According to GGA-PBEsol, a Mn<sub>Fe</sub> center (8-fold site) in monoclinic Al<sub>6</sub>Fe<sub>5</sub> (space group C2/m) (1-in-15 replacement) has a N(E) within ~0.4 eV of E<sub>F</sub> of 0.928 states/eV per atom, a spin polarization P close to the Fermi level of -44.03 %, a net spin magnetisation per cell of 12.24 Bohr magnetons and a maximum spin magnetic moment on a single atom of 2.386 Bohr magnetons. According to HSE, a neutral H<sub>i</sub> center in monoclinic Pt<sub>7</sub>Co<sub>5</sub> (space group Cm) (36 atoms per supercell) (remark: doubtful: the cells may be in different spin or electronic states, so their differences needn't come from the stated change) has a N(E) within ~0.4 eV of E<sub>F</sub> of 0.332 states/eV per atom, a spin polarization P close to the Fermi level of -14.82 %, a net spin magnetisation per cell of 38.89 Bohr magnetons and a maximum spin magnetic moment on a single atom of 2.405 Bohr magnetons. At the GGA-PBEsol level, a neutral V<sub>B</sub> center (site 4 of 4) in rhombohedral B<sub>2</sub>NP (space group R3m) (32 atoms per supercell) shows a N(E) within ~0.4 eV of E<sub>F</sub> of 0.164 states/eV per atom. At the DFT-LDA level, tetragonal MoV<sub>2</sub>Ge<sub>2</sub> (space group P4/mbm) shows a N(E) within ~0.4 eV of E<sub>F</sub> of 0.901 states/eV per atom. According to r²SCAN, a neutral Mo-on-Ni antisite (site 2 of 2) in MoPtNi2 (space group Pnma) (32-atom cell) has a N(E) within ~0.4 eV of E<sub>F</sub> of 0.755 states/eV per atom. According to GGA-PBEsol, Ca substituting for Mg in BaMgCuAs2 (space group I-4m2) (1 in 5) has a N(E) within ~0.4 eV of E<sub>F</sub> of 0.430 states/eV per atom. According to HSE, a neutral V<sub>Zn</sub> center (site 1 of 3) in orthorhombic GaZn<sub>3</sub>Sr<sub>4</sub> (space group Pmm2) (32 atoms per supercell) has a N(E) within ~0.4 eV of E<sub>F</sub> of 0.657 states/eV per atom. According to GGA-PBEsol, a Nb<sub>Ta</sub> center (site 2 of 2) in hexagonal Zn<sub>3</sub>Ta (space group P6<sub>3</sub>/mmc) (1-in-12 replacement) has a N(E) within ~0.4 eV of E<sub>F</sub> of 0.347 states/eV per atom.